Simulation summary

Fe2NdSi2 (I4/mmm, #139) by r2SCAN => optical reflectivity R at 450 nm 42 %, optical reflectivity R at 550 nm 42 %, optical reflectivity R at 633 nm 45 %, optical reflectivity R at 650 nm 45 %
Cs5I3Br2 (C2/m, #12) by r²SCAN+rVV10 => mean atomic volume 52.4 Å^3/atom
CuLa2Ca (P4/mmm, #123) by r2SCAN => imaginary dielectric function ε_2 (interband only) at 0.5 eV 64, imaginary dielectric function ε_2 (interband only) at 0.75 eV 43, imaginary dielectric function ε_2 (interband only) at 1 eV 30, imaginary dielectric function ε_2 (interband only) at 1.25 eV 25, imaginary dielectric function ε_2 (interband only) at 1.5 eV 20, imaginary dielectric function ε_2 (interband only) at 2 eV 14
In3YSe6 (P2_1/m, #11) by r²SCAN+rVV10 => Y 4d PDOS per atom integrated over occupied states 1.8, In 5s PDOS per atom integrated over occupied states 1.0, In 5s-band center vs. VBM (occupied states) -5.95 eV, In 5p PDOS per atom integrated over occupied states 1.6, Se 4p PDOS per atom integrated over occupied states 4.6, Se 4p-band center vs. VBM (occupied states) -2.40 eV
HfMnZn17 (R3m) by r2SCAN => net magnetic moment μ 0.22 Bohr magnetons per atom
PdAs2O6 (palladium(II) metaarsenate) (P-31m, #162) by r2SCAN => Néel temperature 140 K, magnetic ordering temperature in the mean-field approximation 194 K, paramagnetic Curie temperature θ_p -194 K, magnon bandwidth W 50 meV, maximum spin-wave velocity 36 km/s, smallest spin wave velocity 26 km/s [lab value: Néel temperature 150 K (approximate)]
Rh3Ca2As2 (C2/m, #12) by r2SCAN => imaginary dielectric function ε_2 (interband only) at 0.5 eV 60, imaginary dielectric function ε_2 (interband only) at 0.75 eV 45, imaginary dielectric function ε_2 (interband only) at 1 eV 27, imaginary dielectric function ε_2 (interband only) at 1.25 eV 21, imaginary dielectric function ε_2 (interband only) at 1.5 eV 20, imaginary dielectric function ε_2 (interband only) at 2 eV 13
YLaSi (P4/nmm, #129) by r2SCAN => μ_La 0.32 Bohr magnetons, μ_Y 0.38 Bohr magnetons
half-Heusler SnPdTi (F-43m, #216) by r2SCAN => r2SCAN E_g w/o SOC 0.55 eV
Sn4AgCu2 (R-3m, #166) by r2SCAN => shear modulus G 25.6 GPa, tensile modulus 69.0 GPa, Poisson's ratio ν 0.35, calculated density 7.89 g/cm^3, K 74.5 GPa, universal anisotropy factor A_U 0.49
Pd6CuGa (P4/mmm) by r2SCAN (remark: elastically unstable) => calculated density 11.1 g/cm^3
W2AlB2 (P4/mbm) by r2SCAN => shear modulus G 174 GPa, tensile modulus 439 GPa, Poisson's ratio ν 0.26, calculated density 12.8 g/cm^3, K 304 GPa, universal anisotropy factor A_U 0.24
Pd2Sr3P3 (Cmcm, #63) by r2SCAN => mean atomic volume 22.7 Å^3/atom
Ca2Mg2NiAs3 (P63/mmc) by r2SCAN => mean atomic volume 21.6 Å^3/atom
Sn2RbBr5 (I4/mcm, #140) by r²SCAN+rVV10 => Rb 4p PDOS per atom integrated over occupied states 6.0, Rb 4p-band center vs. VBM (occupied states) -9.59 eV, Sn 5s PDOS per atom integrated over occupied states 1.9, Sn 5s-band center vs. VBM (occupied states) -4.77 eV, Sn 5p PDOS per atom integrated over occupied states 1.5, Br 4p PDOS per atom integrated over occupied states 5.4
RhLa2Ge (Amm2, #38) by r2SCAN => real part of the relative permittivity at 633 nm 1.3, ε_2 at 633 nm 20